{"compound": "reaction of aqueous HF with SiH(SiH3)2-H (a cluster model of silicon) that breaks the Si-H bond", "system": "explicit solvation by 6 further H2O, 1 mol dm⁻³ etchant, by an associative mechanism", "method": "ωB97M-V/SMD//B3LYP-D4", "remark": "this method missed its lab check", "Gibbs energy change ΔG for forming the prereaction complex from the separated reactants at 25 °C [kJ/mol]": 29.8, "free energy of TS1 with respect to the isolated reactants at 25 °C (Si–F formation with 2 H transfers) [kJ/mol]": 77.9, "Gibbs free energy of the intermediate (adduct) relative to the separated reactants at 25 °C [kJ/mol]": 71.8, "free energy of the Si–H cleavage/H-transfer transition state TS2 at 25 °C relative to the reactants at infinite separation [kJ/mol]": 83.9, "G(product complex) − G(separated reactants) at 25 °C [kJ/mol]": -29.7}
{"compound": "the aqueous cleavage of the Si-Si bond of Si(SiH3)(OH)2-SiH3 (a cluster model of silicon) by HF", "system": "4 further explicit waters, etchant at 1 mol/L, associative path", "method": "DLPNO-CCSD(T)/CBS//B3LYP-D4 plus ωB97M-V/SMD solvation", "remark": "this method missed its lab check", "Gibbs energy change ΔG for forming the prereaction complex from the separated reactants at 25 °C [kJ/mol]": 23.8, "free energy of the Si–F bond-forming transition state TS1 relative to the isolated reactants at 25 °C [kJ/mol]": 72.0, "Gibbs free energy of the intermediate (adduct) relative to the separated reactants at 25 °C [kJ/mol]": 53.2, "Gibbs free energy change from the separate reactants to transition state 2 (Si–Si bond rupture with 2 H transfers) at 25 °C [kJ/mol]": 80.8, "G(product complex) − G(separated reactants) at 25 °C [kJ/mol]": -108.7}
{"compound": "the aqueous cleavage of the Si-N bond of Si(OSiH3)2(NH2)-NHSiH3 (a cluster model of silicon oxynitride) by H3PO4 with H3O⁺", "system": "3 further explicit waters, etchant at 1 mol/L, its parts already together, associative path", "method": "ωB97M-V/C-PCM//B3LYP-D4", "remark": "this method missed its lab check", "Gibbs energy change ΔG for forming the prereaction complex from the separated reactants at 25 °C [kJ/mol]": -9.0, "free energy of the Si–O bond-forming transition state TS1 relative to the isolated reactants at 25 °C [kJ/mol]": -0.1, "relative free energy ΔG of the adduct IM1 at 25 °C (separated reactants taken as zero) [kJ/mol]": -2.9, "relative Gibbs energy of TS2 (hydrogen transfer, 25 °C, separated reactants as zero) [kJ/mol]": -6.8, "G_rel of intermediate 2 (adduct, 25 °C, reference: reactants at infinite separation) [kJ/mol]": -36.2, "Gibbs energy ΔG of the Si–N bond-breaking transition state TS3 at 25 °C referenced to infinitely separated reactants [kJ/mol]": -15.1}
{"compound": "aqueous cleavage of the Si-O bond of Si(OSiH3)2(CH3)-OSiH3 (a cluster model of a low-k organosilicate) by water (helped by acetic acid)", "system": "explicit solvation by 3 further H2O, 1 mol dm⁻³ etchant, by an associative mechanism", "method": "r2SCAN-D4/SMD//B3LYP-D4", "remark": "this method missed its lab check", "Gibbs energy change ΔG for forming the prereaction complex from the separated reactants at 25 °C [kJ/mol]": 22.5, "Gibbs free energy of the intermediate (adduct) relative to the separated reactants at 25 °C [kJ/mol]": 77.2, "ΔG_TS2 (Si-O breaking + 2 H transfers, T = 25 °C, relative to the free reactants) [kJ/mol]": 84.1, "G(product complex) − G(separated reactants) at 25 °C [kJ/mol]": 26.7}
{"compound": "hydrolysis of the Ge–O bond in the GeO2 cluster model Ge(OH)3-OGe(OH)3 by H2O in aqueous solution", "system": "6 additional explicit water molecules, pure water, associative mechanism", "method": "ωB97M-V/SMD//B3LYP-D4", "remark": "this method missed its lab check", "Gibbs energy change ΔG for forming the prereaction complex from the separated reactants at 25 °C [kJ/mol]": 0.9, "free energy of the Ge–O bond-forming transition state TS1 relative to the isolated reactants at 25 °C [kJ/mol]": 16.1, "relative free energy ΔG of the adduct IM1 at 25 °C (separated reactants taken as zero) [kJ/mol]": 14.7, "G_rel of intermediate 2 (adduct, 25 °C, reference: reactants at infinite separation) [kJ/mol]": 40.4, "relative Gibbs energy of intermediate 3 (adduct, 25 °C, separated reactants = 0) [kJ/mol]": 24.3, "free energy of the Ge–O bond-breaking transition state TS4 relative to the isolated reactants at 25 °C [kJ/mol]": 26.2}
{"compound": "aqueous HO2⁻ etch step that breaks the Si-O bond of the SiO2 model cluster Si(OSiH3)2(OH)-OH but not the etchant's O-O bond", "system": "explicit solvation by 3 further H2O, 1 mol dm⁻³ etchant, by an associative mechanism", "method": "ωB97M-V/C-PCM//B3LYP-D4", "remark": "this method missed its lab check", "Gibbs energy change ΔG for forming the prereaction complex from the separated reactants at 25 °C [kJ/mol]": -22.1, "free energy of the Si–O bond-forming transition state TS1 relative to the isolated reactants at 25 °C [kJ/mol]": 21.9, "relative free energy ΔG of the adduct IM1 at 25 °C (separated reactants taken as zero) [kJ/mol]": -2.5, "G_rel of intermediate 2 (adduct, 25 °C, reference: reactants at infinite separation) [kJ/mol]": 42.8, "Gibbs energy ΔG of the Si–O bond-breaking transition state TS3 at 25 °C referenced to infinitely separated reactants [kJ/mol]": 47.0, "G(product complex) − G(separated reactants) at 25 °C [kJ/mol]": -6.8}
{"compound": "aqueous cleavage of the Ge-O bond of GeH2(GeH3)-OH (a cluster model of germanium) by OH⁻", "system": "explicit solvation by 3 further H2O, 1 mol dm⁻³ etchant, by an associative mechanism", "method": "PBE0-D3(BJ)/SMD//B3LYP-D4", "remark": "this method missed its lab check", "Gibbs energy change ΔG for forming the prereaction complex from the separated reactants at 25 °C [kJ/mol]": 11.9, "first transition-state free energy with respect to infinitely separated reactants (germanium–oxygen bond formation and hydrogen transfer, 25 °C) [kJ/mol]": 42.0, "Gibbs free energy of the intermediate (adduct) relative to the separated reactants at 25 °C [kJ/mol]": 36.0, "ΔG‡ of the second TS (Ge–O scission with H transfer, 25 °C) measured from the separated reactants [kJ/mol]": 42.7, "G(product complex) − G(separated reactants) at 25 °C [kJ/mol]": 12.0}
{"compound": "aqueous oxidation of the Si-Si bond of Si(OH)3-SiH2PH2 (a cluster model of phosphorus-doped silicon) by HO2⁻", "system": "3 additional explicit water molecules, 1 M etchant, stepwise oxidation", "method": "ωB97M-V/C-PCM//B3LYP-D4", "remark": "this method missed its lab check", "Gibbs energy change ΔG for forming the prereaction complex from the separated reactants at 25 °C [kJ/mol]": -20.4, "free energy of the Si–O bond-forming transition state TS1 relative to the isolated reactants at 25 °C [kJ/mol]": 9.0, "Gibbs free energy of the intermediate (adduct) relative to the separated reactants at 25 °C [kJ/mol]": -8.7, "ΔG‡ of TS2 for Si–O formation with Si–Si cleavage, O–O cleavage and H transfer at 25 °C, measured from the separated reactants [kJ/mol]": 15.0, "G(product complex) − G(separated reactants) at 25 °C [kJ/mol]": -566.8}
{"compound": "reaction in water in which HF and H3O⁺ jointly split the Hf–N bond of a Hf(OH)3-NHHf(OH)3 cluster mimicking an oxidized hafnium nitride surface", "system": "3 more waters included explicitly, 1 mol dm⁻³ etchant with its components already associated, metal first takes up the new ligand", "method": "LC-ωPBE-D3(BJ)/SMD//B3LYP-D4", "remark": "this method missed its lab check; includes the metal's uptake of water; the metal may hold too few waters; forms with a further bridge, which can be much lower, were left out", "Gibbs energy change ΔG for forming the prereaction complex from the separated reactants at 25 °C [kJ/mol]": -232.6, "free energy of the Hf–F bond-forming transition state TS1 relative to the isolated reactants at 25 °C [kJ/mol]": -195.9, "ΔG‡ of the second TS (Hf–N scission with H transfer, 25 °C) measured from the separated reactants [kJ/mol]": -206.4, "G(product complex) − G(separated reactants) at 25 °C [kJ/mol]": -344.4}
{"compound": "the aqueous cleavage of the Si-N bond of Si(NH2)3-NHSi(OH)3 (a cluster model of silicon nitride) by HF with H3O⁺", "system": "3 further explicit waters, etchant at 1 mol/L, its parts already together, associative path", "method": "ωB97M-V/SMD//B3LYP-D4", "remark": "this method missed its lab check", "Gibbs energy change ΔG for forming the prereaction complex from the separated reactants at 25 °C [kJ/mol]": -43.9, "free energy of the Si–F bond-forming transition state TS1 relative to the isolated reactants at 25 °C [kJ/mol]": -27.7, "relative free energy ΔG of the adduct IM1 at 25 °C (separated reactants taken as zero) [kJ/mol]": -125.1, "ΔG of TS2 vs. separated reactants (Si–O formation, 25 °C) [kJ/mol]": -86.2, "G_rel of intermediate 2 (adduct, 25 °C, reference: reactants at infinite separation) [kJ/mol]": -87.5}
{"compound": "the aqueous cleavage of the Si-O bond of Si(GeH3)3-OH (a cluster model of SiGe) by OH⁻", "system": "3 further explicit waters, etchant at 1 mol/L, associative path", "method": "ωB97M-V/C-PCM//B3LYP-D4", "remark": "this method missed its lab check", "Gibbs energy change ΔG for forming the prereaction complex from the separated reactants at 25 °C [kJ/mol]": -17.3, "first transition-state free energy with respect to infinitely separated reactants (silicon–oxygen bond formation and hydrogen transfer, 25 °C) [kJ/mol]": 33.6, "Gibbs free energy of the intermediate (adduct) relative to the separated reactants at 25 °C [kJ/mol]": -7.2, "ΔG‡ of the second TS (Si–O scission with H transfer, 25 °C) measured from the separated reactants [kJ/mol]": 31.9, "G(product complex) − G(separated reactants) at 25 °C [kJ/mol]": -19.3}
{"compound": "HF2⁻-induced splitting of Ga(OH)F(H2O)-OGa(OH)2(H2O) (Ga2O3 model cluster) at its Ga–O bond under aqueous conditions", "system": "extra explicit waters: 3, etchant: 1 M, path: new group binds to the metal first", "method": "r2SCAN-D4/SMD//B3LYP-D4", "remark": "this method missed its lab check; includes the metal's uptake of water; the metal may hold too few waters; forms with a further bridge, which can be much lower, were left out", "Gibbs energy change ΔG for forming the prereaction complex from the separated reactants at 25 °C [kJ/mol]": -33.2, "free energy of the Ga–F bond-forming transition state TS1 relative to the isolated reactants at 25 °C [kJ/mol]": -11.5}
{"compound": "aqueous oxidation of the Si-Sb bond of SiH2(OH)-SbH2 (a cluster model of antimony-doped silicon) by H2O2 with NH3", "system": "stepwise oxidation mechanism, with 3 additional explicit waters, etchant as a preformed complex at 1 M", "method": "LC-ωPBE-D3(BJ)/SMD//B3LYP-D4", "remark": "this method missed its lab check", "Gibbs energy change ΔG for forming the prereaction complex from the separated reactants at 25 °C [kJ/mol]": 19.1, "free energy of the Si–O bond-forming transition state TS1 relative to the isolated reactants at 25 °C [kJ/mol]": 50.5, "relative free energy ΔG of the adduct IM1 at 25 °C (separated reactants taken as zero) [kJ/mol]": 36.0, "ΔG of the second intermediate vs. separated reactants (bond broken, new group bound to the center, 25 °C) [kJ/mol]": 20.6, "Gibbs energy of the third transition state relative to the separated reactants (Sb-O forms, O-O breaks and H transfer, 25 °C) [kJ/mol]": 42.7, "G(product complex) − G(separated reactants) at 25 °C [kJ/mol]": -410.8}
{"compound": "aqueous oxidation of the Si-Si bond of SiH2-SiH2 in the ring SiH2(SiH2)5 (a cluster model of amorphous silicon) by H2O2", "system": "3 additional explicit water molecules, 1 M etchant, stepwise oxidation", "method": "PBE0-D3(BJ)/SMD//B3LYP-D4", "remark": "this method missed its lab check", "Gibbs energy change ΔG for forming the prereaction complex from the separated reactants at 25 °C [kJ/mol]": 29.5, "Gibbs free energy of the intermediate (adduct) relative to the separated reactants at 25 °C [kJ/mol]": 99.9, "ΔG‡ of TS2 for Si–O formation with Si–Si cleavage, O–O cleavage and H transfer at 25 °C, measured from the separated reactants [kJ/mol]": 114.6, "G(product complex) − G(separated reactants) at 25 °C [kJ/mol]": -429.3}
{"compound": "Si–O cleavage reaction Si(CH3)2(OH)–OSiH3 + HF + H3PO4 in water (cluster model of low-k OSG)", "system": "explicit solvation by 3 extra waters, 1 molar etchant in preassociated form, associative channel", "method": "ωB97M-V/SMD//B3LYP-D4", "remark": "this method missed its lab check", "Gibbs energy change ΔG for forming the prereaction complex from the separated reactants at 25 °C [kJ/mol]": 14.6, "free energy of TS1 with respect to the isolated reactants at 25 °C (Si–F formation with 2 H transfers) [kJ/mol]": 74.2, "Gibbs free energy of the intermediate (adduct) relative to the separated reactants at 25 °C [kJ/mol]": 46.0, "ΔG_TS2 (Si-O breaking + 2 H transfers, T = 25 °C, relative to the free reactants) [kJ/mol]": 67.5, "G(product complex) − G(separated reactants) at 25 °C [kJ/mol]": 6.4}
{"compound": "the aqueous cleavage of the Si-O bond of Si(OH)2F-OSi(OH)3 (a cluster model of SiO2) by F⁻", "system": "no further explicit waters, etchant at 1 mol/L, associative path", "method": "PBE0-D3(BJ)/SMD//B3LYP-D4", "remark": "this method missed its lab check; with so few waters the separated reactants lie too high, so the etchant seems too reactive", "Gibbs energy change ΔG for forming the prereaction complex from the separated reactants at 25 °C [kJ/mol]": -75.6, "free energy of the Si–F bond-forming transition state TS1 relative to the isolated reactants at 25 °C [kJ/mol]": -57.3, "Gibbs free energy of the intermediate (adduct) relative to the separated reactants at 25 °C [kJ/mol]": -77.9, "ΔG‡ of the second TS (Si–O scission with H transfer, 25 °C) measured from the separated reactants [kJ/mol]": -13.1, "G(product complex) − G(separated reactants) at 25 °C [kJ/mol]": -55.1}